crystal	system	theory	remark	⟨ICOHP⟩ of H–Zr bonds, added H bound to 1 Zr [eV]	⟨ICOBI⟩(H–Zr), added H, CN_Zr = 1
H-covered ZrN(100) at a coverage of 1.2 H atoms/nm², starting from the clean surface	in-plane supercell area: 0.84 nm2	r²SCAN+rVV10	from a provisional projection	-3.58	0.69